Simulation summary

crystal & space group & system & theory & remark & result \\
\hline
(3 NH$_2$ + NH$_3$)/GaN(0001) with one adsorbate atop every surface Ga & - & band of the rock of NH2 bonded to Ga (mixed with the wag of NH2 bonded to Ga; the 3rd highest in wavenumber of 3 such; 2 modes per cell), 1.0 nm² surface cell & rev-vdW-DF2 & not checked against measurements; the slab has an unscreened polarization field & IR intensity per cell from the dynamic dipole normal to the surface 0.0 km/mol \\
regular Zn-O bond near the a-HfO$_2$/a-InGaZnO$_4$ interface & - & 0.4 Å into the amorphous HfO2 from interface 1, total charge 0, reaction: Zn-O + H2 → Zn-H + H-O & HISS & one path at one site in one model; the products have a lower arrangement; not checked against measurements & relative energy of the final state (zero: separated neutral site and H$_2$ gas molecule) 1.87 eV \\
V_O–N complex near the a-Al$_2$O$_3$/a-InGaZnO$_4$ interface & - & d$_{int}$ = 5.1 Å (in a-Al$_2$O$_3$, from interface #2) & HISS & one site in one model; includes a wider rearrangement of the stack; a lower structure may be missing; an unsure charge correction; not checked against measurements & energy gain on capture of a free N atom (positive if bound), Fermi level at the a-InGaZnO$_4$ valence band maximum 5.99 eV; E$_b$(N) at E$_F$ = midgap of a-InGaZnO$_4$ (vs. free N atom, E$_b$ > 0 means bound) 2.44 eV \\
antipolar o-Hf$_{0.5}$Zr$_{0.5}$O$_2$ (Pbca) with 6.25% Gd cation substitution compensated by 1.56% vacancies on the O sublattice & - & film constrained in plane to the (001) net of the polar phase, biaxially strained by 0%, own lowest-energy orientation, alloy modeled by one Hf$_{15}$Zr$_{15}$Gd$_2$O$_{63}$ SQS & r2SCAN+rVV10 & not checked against measurements & relative energy (polar Pca2_1 film = 0) -10.7 meV per formula unit \\
N-covered NiAl(110) at a coverage of 1.1 N atoms/nm², starting from the clean surface & - & 0.92 nm² supercell & r2SCAN+rVV10 & - & number of cleaved back bonds in the supercell 0.0 \\
otherwise H-covered 4H-SiC(000-1) & - & reaction SiH3CH3(g) → SiH2CH3* + H* (dissociative adsorption) at two neighbouring top atoms (bare C and bare C), 0.98 nm² cell & RPBE//r2SCAN+rVV10 & r2SCAN+rVV10 missed its lab check on barriers; a spin crossing wasn't calculated; its electronic state is in doubt & forward reaction barrier from the adsorbed state 0.33 eV; TS energy vs. separated reactants 0.48 eV; reverse barrier 3.94 eV; energetic span of the reaction path (largest rise from any state to a later one) 0.48 eV \\
dissociative attachment of a free electron to an isolated IBr molecule producing I and Br⁻ & - & - & B2GP-PLYP-D3(BJ)//ωB97X-D3(BJ) & not checked against measurements & minimum energy thermochemically required for the reaction at 0 K -1.59 eV \\
layered hexagonal (held flat) GaN with La on 8.33% of the cation sites & - & clamped to the wurtzite phase's (0001) plane at -2% biaxial strain, one quasi-random Ga44La4N48 cell & r²SCAN & the same calculation in HSE06 missed its lab check & calculated band-gap energy (counting any defect levels) 1.50 eV \\
low-density a-InGaZnO$_4$ (4.75 g/cm³) with interstitial H & - & averaged across sites & r²SCAN & a learned potential made the glass; probably too shallow; only 16 of 32 sites gave a value; leaves out levels buried in the valence band, so may be too shallow & occupied Kohn–Sham level of H with respect to the conduction-band bottom at charge -1 -1.18 eV \\
AlCl₃ adsorbate on Mo(110) & - & - & RPBE//rev-vdW-DF2 & the same calculation in rev-vdW-DF2 missed its lab check on binding energies; some starts fell apart, so it may be short-lived & harmonic Gibbs free energy of adsorption at 10 Pa and 200 °C -0.07 eV; harmonic Gibbs free energy of adsorption at 10 Pa and 300 °C 0.17 eV; harmonic Gibbs free energy of adsorption at 10 Pa and 400 °C 0.41 eV \\
CHFC + F dissociation channel of the isolated CHF=CF molecule & - & parent molecule: 1,2-difluorovinyl radical & ωB97M-V//ωB97X-D3(BJ) & not checked against measurements & bond dissociation energy D_0 4.27 eV \\
amorphous indium gallium zinc oxide with an atomic ratio of In:Ga:Zn = 5:1:3 & - & O atom (neighbours In at 2.16 Å (which has 4 O), In at 2.17 Å (5 O), In at 2.23 Å (6 O), In at 2.23 Å (6 O); 3.74 Å from the defect) at an O vacancy (charge +1; the missing O was bonded to 4 In; nearest metals In at 2.0 Å, In at 2.3 Å, In at 2.4 Å, In at 2.6 Å and In at 3.7 Å) & LAK on r2SCAN geometries & not checked against measurements; a learned potential made the glass; it may ionize in a larger cell; this form is never the stable one in HSE06 & A$_{iso}$(¹⁷O) -34.9 MHz; principal ¹⁷O HFCC (smallest in magnitude) -26.6 MHz; ¹⁷O hyperfine principal value (intermediate in magnitude) -26.8 MHz; ¹⁷O hyperfine coupling A$_{zz}$ (largest-magnitude principal value) -51.4 MHz \\
dissociation of adsorbed SiBr$_4$ into adsorbed SiBr$_3$ and Br on W(110) & - & - & rev-vdW-DF2 & this method missed its lab check; it probably has a faster way to split; no saddle, as the path falls straight to the products; a reactant or product has no intact minimum; further bonds break past the saddle & maximum energy along the proposed reaction path, relative to the gas-phase reactant -3.51 eV \\
bare Si(100) p(2×2) surface with tilted dimers & - & surface Si atom (bonded to 3 Si, and to Mo of the adsorbate; 0.3 Å below the adsorbate-free surface's top heavy atom) beside reacted MoOCl4 (split into Cl2MoO (on Si) and 2 × Cl (on Si)), adsorbed at an areal density of 0.85/nm² & r2SCAN ΔSCF on r2SCAN+rVV10 geometries & its lab check passed, but had no case like this; other products may be lower & Si 2p3/2 core ionization energy (relative to the vacuum level of the surface with no adsorbate, calibrated using one experimental peak) 104.41 eV; Si 2p3/2 binding energy shift relative to the substrate peak 0.16 eV; initial-state contribution to the substrate-referenced silicon 2p3/2 binding-energy shift 0.10 eV; Si 2p3/2 XPS shift due to final-state effects, measured from the substrate's own peak 0.06 eV \\
gaseous IrF2 & - & name: iridium difluoride & ωB97X-D3(BJ) & - & ω$_{harm}$ (mode 1 of 4, numbered by increasing wavenumber) 172 cm⁻¹; ω$_{harm}$ (mode 2 of 4, numbered by increasing wavenumber) 174 cm⁻¹; ω$_{harm}$ (mode 3 of 4, numbered by increasing wavenumber) 683 cm⁻¹; ω$_{harm}$ (mode 4 of 4, numbered by increasing wavenumber) 691 cm⁻¹ \\
amorphous In-Ga-Zn oxide (In:Ga:Zn = 1:1:2) & - & O atom (neighbours Ga at 1.85 Å (which has 4 O), Zn at 1.90 Å (4 O), Zn at 1.93 Å (3 O); 2.53 Å from the defect) with the most spin in its sphere at an O vacancy holding two H (charge +1; as two H on metals; the missing O was bonded to 1 In and 3 Zn; nearest metals Zn at 1.8 Å, Zn at 2.1 Å, In at 2.1 Å, Zn at 2.6 Å and Zn at 3.5 Å) & LAK on r2SCAN geometries & a learned potential made the glass; this form is never the stable one in HSE06 & A$_{iso}$(¹⁷O) -35.5 MHz; principal ¹⁷O HFCC (smallest in magnitude) -15.9 MHz; ¹⁷O hyperfine principal value (intermediate in magnitude) -15.9 MHz; ¹⁷O hyperfine coupling A$_{zz}$ (largest-magnitude principal value) -74.7 MHz \\
amorphous oxide of In and Ga in the atomic ratio 1:1 & - & Ga atom (bonded to 4 O at 1.82 to 1.89 Å) (the higher in coupling of 2 such), quenched, defect-free, sample ID 1 & r2SCAN with semicore states & such values missed their lab check; a learned potential made the glass & C_Q(⁷¹Ga) 14.6 MHz \\
subsurface interstitial O under the Si-terminated tetragonal WSi2(112) surface & - & the most weakly bound atom of an adsorbed layer of 4.8 O atoms/nm² (4 per cell), with the others left on the surface, most stable site 2.15 to 4.3 Å deep & rev-vdW-DF2 & - & maximum host displacement Δr$_{max}$ due to all O atoms in the cell 0.48 Å; substrate distortion energy E$_{dist}$ per cell from all oxygen atoms combined 2.59 eV \\
reactant complex of the gas-phase reaction Ru(cyclo[CHCHCHCHN])(EtCp) + Si(OH)(NH2)3 → Ru(cyclo[CHCHCHCHN])(OSi(NH2)3) + EtCpH & - & singlet; second reactant: a molecular model of a silanol on nitride; surface modeled: silicon nitride; EtCpH: 1-ethylcyclopentadiene & ωB97X-D3(BJ) & - & hydrogen–carbon distance for the bond that the reaction forms 3.12 Å; bond order (Mayer) of the H–C bond formed on going from reactants to products 0.00 \\
gaseous BF2(NH3)⁺ & - & singlet, cation of: amminedifluoroboron & ωB97X-D3(BJ) & a structure keeps a stray imaginary mode & B–F distance (center to ligand) 1.291 Å; B–N distance 1.560 Å; θ(F–B–F) 128 °; F–B–N interatomic angle 116 ° \\
amorphous Al2O3 with 7.2 OH per nm² & - & reaction O-[C3H9Si]* + Hf(NMe2)4 → O-Hf(NMe2)3* + [C3H9Si]NMe2 (Hf(NMe2)4 = tetrakis(dimethylamido)hafnium) at a full inhibitor layer of (dimethylamino)trimethylsilane (bound by SiMe3(NMe2) + H* → SiC3H9* + C2H7N; 2.7 per nm²), less one molecule per cell,, 1.11 nm² cell & r2SCAN+rVV10 & not checked against measurements; one patch of a glass that a learned potential made; the slab has a lower form & apparent activation energy relative to the separated reactants 0.11 eV; transition-state energy relative to the adsorbed state 1.16 eV; ΔE$_{rxn}$ (separated reactants → adsorbed products) -0.73 eV; reaction energy including product desorption, relative to the separated reactants -0.44 eV \\
β-Si$_3$N$_4$(0001) (NH$_2$: 6.0 nm⁻², NH: 6.0 nm⁻²) & - & etch step (*N)2SiF2 + HCOOH(g) → (*N)SiF2(OCHO) + *NH (HCOOH breaking the Si-N back bond; once the site has reacted with 1 HF; the site also has a dative bond to *NH2), cell area 1.50 nm² & HSE06-D3(BJ)//r2SCAN+rVV10 & other bonds change too & calculated post-reaction thin-slab bandgap (products adsorbed, surface states included) 4.48 eV \\
gas-phase dissociative ionization e⁻ + NiMe2 → NiMe + CH3⁺ + 2 e⁻ & - & - & r2SCAN-D4//ωB97X-D3(BJ) & not checked against measurements; a ground state's spin is unsure & minimum energy thermochemically required for the reaction at 0 K 12.08 eV \\
the gas-phase dissociative ionization e⁻ + MoI3 → MoI2⁺ + I + 2 e⁻ & - & - & r2SCAN-D4//ωB97X-D3(BJ) & not checked against measurements; includes a large, rough spin-orbit shift & minimum energy thermochemically required for the reaction at 0 K 10.66 eV \\
the aqueous cleavage of the Si-N bond of Si(NH2)3-N(SiH3)2 (a cluster model of silicon nitride) by HF with H3PO4 & - & 3 further explicit waters, etchant at 1 mol/L, its parts already together, associative path & r2SCAN-D4/SMD//B3LYP-D4 & this method missed its lab check; the change with temperature is unreliable; probably overstates the barrier, as another protonated group would leave first; ωB97M-V's Si-N barriers are far below those from measured etch rates & lg(k/s⁻¹) per bond from Eyring theory at 80 °C and c(preassociated etchant) = 1 mol/L -5.2; lg(k/s⁻¹) per bond from Eyring theory at 160 °C and c(preassociated etchant) = 1 mol/L -1.7 \\
rutile GeO$_2$ & P4$_2$/mnm & gallium substituting for germanium (GaGe), optimal growth conditions for doping, Ga at -3.57 eV and Ge at -3.25 eV on a chemical-potential scale where the pure elements are 0 & r2SCAN with HSE06 band edges + a polaron self-interaction correction & not checked against measurements & defect formation energy at the valence band maximum (q = 0) 1.82 eV \\
gaseous RhCp(CNMe)⁻ & - & anion of: (cyclopentadienyl)(methyl isocyanide)rhodium & ωB97M-V//ωB97X-D3(BJ) & - & ground-state 2S + 1 value 2 \\
Ru(0001), with a full layer of H in fcc hollows & - & C atom (in C4HF6; bonded to F and 2 C) of reacted hexafluorobutadiene (turned into C4HF6 (with H from the slab, on Ru)), coverage 0.99 per nm² & PBEsol ΔSCF on r2SCAN+rVV10 geometries & not checked against measurements; other products may be lower & core-level C 1s binding-energy shift (relative to C bonded to 2 C and F in gaseous C4F6, after adding the adsorbate-free surface's work function) -2.42 eV \\
cubic rocksalt (B1) GaN with zinc and titanium substituting 25% and 25% of the cations, respectively & - & 0 GPa, Ga$_{24}$Zn$_{12}$Ti$_{12}$N$_{48}$ quasirandom supercell, single configuration & r2SCAN+rVV10 & - & CN_eff(Ga) 5.9; d$_{mean}$(Ga), bond length 2.105 Å; CN_eff(Ti) 5.4; d$_{mean}$(Ti), bond length 2.062 Å; CN_eff(Zn) 5.9; d$_{mean}$(Zn), bond length 2.185 Å \\
hexagonal Ta$_3$SnS$_6$ & P6$_3$/mcm & geometry optimized at the r²SCAN level & LAK + Boltzmann transport with a constant mean free path & the same calculation in r2SCAN missed its lab check; so anisotropic that a polycrystal's value can lie far from the mean & n$_H$(295 K) from the magnitude of the mean Hall coefficient 0.507 ×10²² cm⁻³; ratio of Hall mobility to mean free path (in nm) at 295 K 3.23 cm²/(V s) \\
reaction NH* + O* → OH* + N* on N/Ti-terminated TiN(100) & - & - & r2SCAN+rVV10//rev-vdW-DF2 & not checked against measurements & ΔE$_{rxn}$ (species adsorbed separately) 1.11 eV \\
Si dangling bond (backed by three C) with N in place of the Si near the interface of Al2O3 on 4H-SiC(0001) & - & distance from interface 1 0.9 Å, within 4H-SiC, (0001) Si-face in contact with Al$_2$O$_3$ & HSE06 & one site in one model; this method missed its lab check & isotropic hyperfine coupling constant A$_{iso}$ of the 14N nucleus with the most spin density, charge state -1 57.3 MHz \\